{"formula": "a-In-Zn-O (cation ratio In:Zn = 1:5)", "case": "Zn atom (bonded to 3 O; to 4 O without the defect; 1.85 Å from the defect) at an O vacancy (charge 0; the missing O was bonded to 4 Zn; nearest metals Zn at 1.5 Å, Zn at 1.8 Å, Zn at 2.0 Å, Zn at 2.4 Å and Zn at 3.2 Å)", "xc": "LAK on r2SCAN geometries", "remark": "such values missed their lab check; a learned potential made the glass", "⁶⁷Zn quadrupole coupling C_Q (eQV_zz/h) [MHz]": 17.9}
{"formula": "amorphous indium gallium zinc oxide with an atomic ratio of In:Ga:Zn = 2:1:3", "case": "Zn atom (bonded to 4 O at 1.90 to 2.02 Å), no defects, quench #2", "xc": "r²SCAN", "remark": "such values missed their lab check; a learned potential made the glass", "⁶⁷Zn quadrupole coupling C_Q (eQV_zz/h) [MHz]": -21.9, "EFG asymmetry parameter η": 0.74}
{"formula": "amorphous indium gallium zinc oxide with an atomic ratio of In:Ga:Zn = 1:1:2", "case": "Zn atom (bonded to 5 O; to 4 O without the defect; 3.93 Å from the defect) at interstitial H (charge -1; as a hydroxyl; nearest metals Zn at 2.3 Å, Zn at 2.5 Å, Zn at 2.6 Å, In at 2.9 Å and Zn at 2.9 Å)", "xc": "r²SCAN", "remark": "such values missed their lab check; a learned potential made the glass; it may ionize in a larger cell; metals trap two of the electrons, and in HSE06 such forms are almost never as stable as charge +1; includes a lasting rearrangement of the glass", "⁶⁷Zn quadrupole coupling C_Q (eQV_zz/h) [MHz]": -15.9, "EFG asymmetry parameter η": 0.78}
{"formula": "amorphous InGaZnO4 quenched at 3 K/ps", "case": "Zn atom (bonded to 5 O at 1.95 to 2.18 Å), no defects, quench #8", "xc": "r²SCAN", "remark": "such values missed their lab check; a learned potential made the glass", "⁶⁷Zn quadrupole coupling C_Q (eQV_zz/h) [MHz]": 19.0, "EFG asymmetry parameter η": 0.84}
{"formula": "amorphous In-Ga-Zn oxide (In:Ga:Zn = 1:3:2)", "case": "Zn atom (bonded to 4 O at 1.90 to 2.07 Å), defect-free, quenched sample 2", "xc": "LAK on r2SCAN geometries", "remark": "such values missed their lab check; a learned potential made the glass", "⁶⁷Zn quadrupole coupling C_Q (eQV_zz/h) [MHz]": -22.0}
{"formula": "amorphous indium gallium zinc oxide with an atomic ratio of In:Ga:Zn = 1:1:4", "case": "Zn atom (bonded to 4 O; 2.54 Å from the defect) at an O vacancy (charge +2; the missing O was bonded to 1 In and 3 Zn; nearest metals Zn at 1.9 Å, Zn at 2.1 Å, In at 2.2 Å, Zn at 2.5 Å and Zn at 3.6 Å)", "xc": "HSE06 on r2SCAN geometries", "remark": "such values missed their lab check; a learned potential made the glass", "⁶⁷Zn quadrupole coupling C_Q (eQV_zz/h) [MHz]": 29.2}
{"formula": "amorphous indium gallium zinc oxide with an atomic ratio of In:Ga:Zn = 2:1:2", "case": "Zn atom (bonded to 4 O; 3.90 Å from the defect) at an O vacancy holding one H (charge -1; as H on metal; the missing O was bonded to 2 In and 2 Zn; nearest metals In at 2.2 Å, In at 2.2 Å, Zn at 2.5 Å, Zn at 2.9 Å and Zn at 3.0 Å)", "xc": "HSE06 on r2SCAN geometries", "remark": "such values missed their lab check; a learned potential made the glass; it may ionize in a larger cell; metals trap two of the electrons, and in HSE06 such forms are almost never as stable as charge +1; includes a lasting rearrangement of the glass", "⁶⁷Zn quadrupole coupling C_Q (eQV_zz/h) [MHz]": 24.7}
{"formula": "a-In-Zn-O (cation ratio In:Zn = 1:3)", "case": "Zn atom (bonded to 4 O; 3.61 Å from the defect) at an O vacancy holding one H (charge -1; as H on metal; the missing O was bonded to 1 In and 3 Zn; nearest metals Zn at 1.9 Å, Zn at 2.0 Å, Zn at 2.1 Å, In at 2.1 Å and Zn at 3.0 Å)", "xc": "r²SCAN", "remark": "such values missed their lab check; a learned potential made the glass; it may ionize in a larger cell; metals trap two of the electrons, and in HSE06 such forms are almost never as stable as charge +1; the sign means little, as η is near 1", "⁶⁷Zn quadrupole coupling C_Q (eQV_zz/h) [MHz]": 15.4, "EFG asymmetry parameter η": 0.95}
{"formula": "amorphous In-Ga-Zn oxide (In:Ga:Zn = 5:1:6)", "case": "Zn atom (bonded to 4 O; 3.99 Å from the defect) at an O vacancy holding one H (charge +1; as H on metal; the missing O was bonded to 4 In; nearest metals In at 1.9 Å, In at 2.3 Å, In at 2.3 Å, In at 2.4 Å and In at 3.8 Å)", "xc": "r²SCAN", "remark": "such values missed their lab check; a learned potential made the glass", "⁶⁷Zn quadrupole coupling C_Q (eQV_zz/h) [MHz]": -14.4, "EFG asymmetry parameter η": 0.62}
{"formula": "a-In-Zn-O (cation ratio In:Zn = 2:1)", "case": "Zn atom (bonded to 4 O; 2.98 Å from the defect) at interstitial H (charge +1; as a hydroxyl; nearest metals In at 2.6 Å, In at 2.6 Å, Zn at 2.7 Å, Zn at 2.8 Å and Zn at 3.0 Å)", "xc": "HSE06 on r2SCAN geometries", "remark": "such values missed their lab check; a learned potential made the glass; includes a lasting rearrangement of the glass", "⁶⁷Zn quadrupole coupling C_Q (eQV_zz/h) [MHz]": 24.0}
{"formula": "amorphous indium gallium zinc oxide with an atomic ratio of In:Ga:Zn = 1:2:1", "case": "Zn atom (neighbours O at 1.99, 2.01, 2.10 and 2.11 Å; H at 1.82 Å; nearest metal Zn at 2.92 Å; 1.82 Å from the defect) at interstitial H (charge -1; as H on metal; nearest metals Zn at 1.8 Å, In at 1.9 Å, Zn at 2.8 Å, Ga at 3.0 Å and Zn at 3.2 Å)", "xc": "r²SCAN", "remark": "such values missed their lab check; a learned potential made the glass; usually not the lowest form at this charge; includes a lasting rearrangement of the glass", "⁶⁷Zn quadrupole coupling C_Q (eQV_zz/h) [MHz]": 12.5, "EFG asymmetry parameter η": 0.64}
{"formula": "amorphous indium gallium zinc oxide with an atomic ratio of In:Ga:Zn = 1:3:6", "case": "Zn atom (bonded to 4 O; 3.70 Å from the defect) at an O vacancy (charge +2; the missing O was bonded to 1 Ga and 2 Zn; nearest metals Zn at 1.9 Å, Ga at 2.4 Å, Zn at 2.5 Å, Ga at 2.8 Å and Zn at 3.6 Å)", "xc": "LAK on r2SCAN geometries", "remark": "such values missed their lab check; a learned potential made the glass", "⁶⁷Zn quadrupole coupling C_Q (eQV_zz/h) [MHz]": 33.3}